Simulation summary

pyrite palladium diselenide(010), 6.3 Å film by PBE => N(E) within ~0.2 eV of EF 0.269 states/eV per atom
trigonal VNbCN(11-20) in P3m1, 7.2 Å film by PBE => N(E) within ~0.2 eV of EF 0.781 states/eV per atom
rhombohedral ReRu in R-3m by PBEsol+SOC => N(E) within ~0.2 eV of EF 0.991 states/eV per atom, avg. Fermi velocity vF 5.488 10⁵ m/s
tetragonal HfZr2N3(110) in I4/mmm, 6.8 Å film by PBE => N(E) within ~0.2 eV of EF 0.308 states/eV per atom
orthorhombic iron tetraboride(010), 13.2 Å film by r2SCAN+rVV10 => N(E) within ~0.2 eV of EF 0.196 states/eV per atom, DOS spin polarization near EF -22.31 %, largest single-site spin moment (m_max) 0.984 μ_B
orthorhombic TiMo3CN(010) in Imm2, 8.5 Å film by PBE => N(E) within ~0.2 eV of EF 0.700 states/eV per atom
tetragonal iron selenide (FeSe) in P4/nmm, 2D slab, 1 layer by r2SCAN (remark: doubtful) => N(E) within ~0.2 eV of EF 0.688 states/eV per atom
tetragonal Nb5Sb4(001) in I4/m, 5.4 Å film by PBE => N(E) within ~0.2 eV of EF 0.757 states/eV per atom
TiTa2NbO8 in Imm2, (010) surface, 10.3 Å film by PBEsol => N(E) within ~0.2 eV of EF 0.471 states/eV per atom, DOS spin polarization near EF 2.67 %
hexagonal Cu3Sn in P6_3/mmc by r2SCAN => N(E) within ~0.2 eV of EF 0.247 states/eV per atom
FeCoPt2 in Pmmm, (110) surface, 4.3 Å film by PBEsol => N(E) within ~0.2 eV of EF 1.094 states/eV per atom, DOS spin polarization near EF -50.72 %, largest single-site spin moment (m_max) 3.059 μ_B
hexagonal copper(II) sulfide(0001), 13.7 Å film by PBEsol => N(E) within ~0.2 eV of EF 0.238 states/eV per atom
AlB2-type yttrium disilicide(11-20), 4.1 Å film by WC => N(E) within ~0.2 eV of EF 0.838 states/eV per atom
trigonal Pt3SSe2Te3 in P3m1 by PBE+D3(BJ) => N(E) within ~0.2 eV of EF 0.331 states/eV per atom
LuRuB4 in Pbam, (010) surface, 17.1 Å film by PBE => N(E) within ~0.2 eV of EF 0.250 states/eV per atom
trigonal TiCrSb2(10-10) in P-3m1, 7.0 Å film by PW91 => N(E) within ~0.2 eV of EF 0.631 states/eV per atom, DOS spin polarization near EF -5.78 %, largest single-site spin moment (m_max) 3.048 μ_B
monoclinic CoAuSe4(010) in P2_1/c, 9.0 Å film by PBE => N(E) within ~0.2 eV of EF 0.634 states/eV per atom
trigonal Tl2CO in P3m1 by LDA => N(E) within ~0.2 eV of EF 0.231 states/eV per atom
4H hexagonal silver by PBE => N(E) within ~0.2 eV of EF 0.279 states/eV per atom, avg. Fermi velocity vF 13.58 10⁵ m/s
orthorhombic ScNbB2 in Pmn2_1 by LDA => N(E) within ~0.2 eV of EF 0.599 states/eV per atom
orthorhombic TiW3(010) in Cmmm, 4.5 Å film by PBE => N(E) within ~0.2 eV of EF 1.425 states/eV per atom
tetragonal FeCo2Pt3(110) in P4/mmm, 3.8 Å film by PBEsol => N(E) within ~0.2 eV of EF 1.267 states/eV per atom, DOS spin polarization near EF -67.77 %, largest single-site spin moment (m_max) 3.081 μ_B
fluorite-type PtSn2 in Fm-3m by LDA => N(E) within ~0.2 eV of EF 0.339 states/eV per atom, avg. Fermi velocity vF 8.917 10⁵ m/s
orthorhombic HfPtGe2 in Pmn2_1 by AM05 => N(E) within ~0.2 eV of EF 0.362 states/eV per atom
orthorhombic MnFe2Ni3(110) in Pmmm, 4.0 Å film by PBEsol => N(E) within ~0.2 eV of EF 0.847 states/eV per atom, DOS spin polarization near EF -59.47 %, largest single-site spin moment (m_max) 3.479 μ_B
Heusler LiPd2Ga in Fm-3m by PBE => N(E) within ~0.2 eV of EF 0.436 states/eV per atom, avg. Fermi velocity vF 6.378 10⁵ m/s
trigonal NbW2(10-10) in P-3m1, 11.7 Å film by PBEsol => N(E) within ~0.2 eV of EF 0.632 states/eV per atom
orthorhombic Hf2ZrC3(001) in Immm, 19.8 Å film by PBE => N(E) within ~0.2 eV of EF 0.268 states/eV per atom
orthorhombic Zr4CrN5 in Immm by PBEsol => N(E) within ~0.2 eV of EF 0.332 states/eV per atom, DOS spin polarization near EF -3.08 %, largest single-site spin moment (m_max) 2.207 μ_B
monoclinic TiMoAl6(010) in C2/m, 9.5 Å film by PBE => N(E) within ~0.2 eV of EF 0.556 states/eV per atom
cubic manganese (Mn) in Fm-3m by PBEsol (remark: doubtful) => N(E) within ~0.2 eV of EF 1.499 states/eV per atom, avg. Fermi velocity vF 3.972 10⁵ m/s
AuNiPdSn in P3m1, (11-20) surface, 4.0 Å film by PBEsol (remark: doubtful) => N(E) within ~0.2 eV of EF 0.670 states/eV per atom